Computed values

We ran RPBE//rev-vdW-DF2 on the reaction TiBr4* → TiBr3* + Br* on Si-terminated C54-TiSi2(111) and found that its saddle-point energy with respect to the gaseous reactant is 0.68 eV.
We ran HISS on a near-interface H_i at the GaN(0001)/Al₂O₃ interface (a-Al₂O₃/GaN(0001) (Ga face) interface 1, 3.7 Å into the a-Al₂O₃, 1 O bonded at q = +1, 1 Al bonded at q = -1) (remark: one site in one model; its depth differs with its charge; the same calculation in HSE06 missed its lab check) and found that its (+1/-1) charge transition level above the VBM of GaN is 3.25 eV.
When oxygen-deficient monoclinic HfO₂ (P21/c) with Sr at a cation fraction of 6.25%, compensating vacancies at 3.12% of the oxygen positions and plane-by-plane dopant filling of contiguous cation planes normal to the polar cell's b axis (no applied stress or strain, modeled with a Hf₃₀Sr₂O₆₂ cell) is calculated with HSE (remark: not checked against measurements), the minimum pseudocubic lattice parameter is 5.138 Å, the second-longest pseudocubic lattice parameter is 5.231 Å and the longest pseudocubic lattice parameter is 5.328 Å.
We ran r²SCAN on a Zn atom (bonded to 3 O and 1 H; to 4 O without the defect; 1.84 Å from the defect) (the higher in shift of 2 such) at an O vacancy holding one H (charge +1; as H on metal; the missing O was bonded to 1 Ga and 3 Zn; nearest metals Zn at 1.7 Å, Zn at 1.9 Å, Zn at 2.2 Å, Ga at 2.9 Å and Zn at 2.9 Å) in amorphous 1:3:6 indium-gallium-zinc oxide (remark: not checked against measurements; a learned potential made the glass; without the cell's charged background, about 0.2 eV higher per unit of positive charge; with the core hole its sign may differ) and found that its Zn 1s binding energy shift without final-state effects, relative to the Zn average in the defect-free film is 0.68 eV and its initial-state zinc 1s core-electron binding energy minus that of the same atom without the defect is 0.55 eV.
When a scandium dopant on a silicon site in 4H-SiC in P6₃mc (at the k site of Si, total magnetic moment 1 μ_B for q = 0 and 0 μ_B for q = -1) is calculated with r²SCAN (remark: such values missed their lab check), the ΔE_rel at q = 0, initial geometry q = -1 is 0.17 eV, the Huang–Rhys factor on the q = 0 potential energy surface, starting from the q = -1 structure is 2.9, the ħω_eff, charge state q = 0, along the 0/-1 configuration coordinate is 36 meV, the ΔE_rel at q = -1, initial geometry q = 0 is 0.30 eV, the Huang–Rhys factor on the q = -1 potential energy surface, starting from the q = 0 structure is 5.2 and the ħω_eff, charge state q = -1, along the 0/-1 configuration coordinate is 48 meV.
We ran r²SCAN + dilute-defect thermodynamics with r²SCAN vibrations on Al substituting for Au and paired with an Au self-interstitial in monoclinic AuAl in P2₁/m (lowest-energy configuration found, unit cell with β = 92°) (remark: not checked against measurements) and found that its log10 ceq (per lattice site) at 400 °C, stoichiometric composition is -13.3, its log₁₀ of the thermal-equilibrium defect concentration per lattice site at 400 °C for an 0.2 at.% Al excess is -11.5 and its log₁₀ of the thermal-equilibrium defect concentration per lattice site at 400 °C for an 0.2 at.% Au excess is -15.7.
When a silicon interstitial in zinc-blende InP (BTE-RTA, T = 300 K, q = +2, n_def = 1e20 cm⁻³, carrier-phonon scattering not included) is calculated with HSE06 (partly with r²SCAN force constants) + T-matrix and Boltzmann transport (remark: the same calculation in r2SCAN missed its lab check on dopants that give free carriers; the defect's scattering is probably a little low), the phonon frequency at 50% thermal conductivity accumulation is 1.2 THz and the phonon mean free path at 50% cumulative thermal conductivity is 790 nm.
We ran RPBE on cubic Ir in Fm-3m ((110)[001] shear loading, all other σij = 0) and found that its Cauchy shear stress τ under 1.4% shear deformation is 3.45 GPa, its Cauchy shear stress τ under 3.5% shear deformation is 8.54 GPa, its Cauchy shear stress τ under 7% shear deformation is 16.6 GPa and its Cauchy shear stress τ under 10.5% shear deformation is 24.0 GPa.
When C interstitial at the asymmetric 64° (8 -9 1 12)/(3 2 -5 -18) grain boundary in hcp Ru (stability rank 66 (of 106 sites, from the most stable down) by ML interatomic potential, 0.8 solute atoms per nm² of area) is calculated with PBEsol + Landauer transport (remark: the same calculation in r2SCAN missed its lab check on pure metals' clean boundaries), the increase in resistance-area product over the clean boundary is -0.017 fΩ m², the area-specific resistance is 0.674 fΩ m², the electron reflection coefficient R (mean), (8 -9 1 12) side incidence is 52.7 %, the electron reflection coefficient R (mean), (3 2 -5 -18) side incidence is 54.6 % and the area-normalised Landauer conductance, G/A is 0.7958 ×10¹⁵ S/m².
When wurtzite AlN doped with 8.33% Er on the cation sites (0 GPa, Al₄₄Er₄N₄₈ quasirandom supercell, single configuration, one polar domain) is calculated with HSE (remark: the same calculation in r2SCAN+rVV10 missed its lab check), the 33 component of the piezoelectric strain tensor d is 7.4 pm/V, the 31 component of the piezoelectric strain tensor d is -3.0 pm/V, the 15 component of the piezoelectric strain tensor d is -2.9 pm/V and the d33,f (clamped film, along c) is 5.25 pm/V.
When the gas-phase DEA reaction InH₃(AsH₃) + e⁻ → InH₂(AsH₃)⁻ + H is calculated with CCSD(T)//ωB97X-D3(BJ) (remark: not checked against measurements), the thermochemical onset at 0 K is 1.73 eV.
When interstitial N at the metastable form of the coincidence interface of Al-terminated θ-CuAl2(001) with N-terminated WC-type TaN(0001) (one solute per 1.08 nm² of interface, lattice-matched at 3:15 surface cells with a 15° twist, mismatch strain of 0.1% and -3.7% taken up by TaN) is calculated with RPBE (remark: not checked against measurements; an idealized interface, with no sites tried inside the TaN; the clean interface may be only metastable; a lower structure may exist), the segregation energy of the most favorable segregation site, with respect to an interstitial site in bulk CuAl₂ (negative for binding) is -0.31 eV.
We ran r²SCAN on N migration by the vacancy mechanism in monoclinic ZrO2 in P21/c (path: the lowest for long-range travel along one line, on O's site, paired with a vacancy of O, charge -1) (remark: a rival form or path lies close; not checked against measurements) and found that its pressure derivative of the migration barrier, dE_m/dP is -2.7 Å^3, its biaxial strain sensitivity of the activation energy for migration, (001) plane, tension positive is 7 meV/% and its strain coefficient of the migration energy under uniaxial tension along [100] is 19 meV/%.
We ran CCSD(T)//ωB97X-D3(BJ) on the gas-phase dissociative electron attachment e⁻ + PdH2 → PdH⁻ + H (remark: not checked against measurements; a species has a lower, rearranged form) and found that its thermochemical onset at 0 K is -0.24 eV.
We ran r²SCAN+rVV10 on Na-doped wurtzite Zn₀.₆₇Mg₀.₃₃O with 4.17% cation substitution and compensating O vacancies on 2.08% of O sites (fully relaxed, single Zn₃₀Mg₁₆Na₂O₄₇ SQS) and found that its ρ is 4.588 g/cc, its effective polar phonon frequency perpendicular to the c axis is 438 1/cm and its ω_eff,∥ of the polar phonons (∥ c) is 389 1/cm.
When a (100) superlattice of rutile TiO2 and SiO2 (5 and 1 cation planes in turn, stress-free, space group P2/m) is calculated with r²SCAN+rVV10 (remark: not checked against measurements), the ECoN(Si) is 5.9, the maximum silicon offset with respect to its site in the ideal structure is 0.00 Å and the maximum oxygen offset with respect to its site in the ideal structure is 0.19 Å.